DFT results

Sn8Se7S (#1) was studied in r2SCAN+rVV10, where its SnS–SnSe mixing energy (Cmc21 endmembers as reference) equals 1.999 meV per atom.
Within PET-OMAD-S (machine-learned potential), Sn4SeS3 (#1) (remark: doubtful: it includes the strain energy of another functional's geometry) is found to have a SnS–SnSe mixing energy (Cmc21 endmembers as reference) of 4.512 meV per atom.